DFT results

formula  space group  functional  interband ε_2 averaged over 800–2500 nm
MgCuSn2As4  I-4  r²SCAN+rVV10  6.7
TaRhCu  Imm2  r²SCAN  20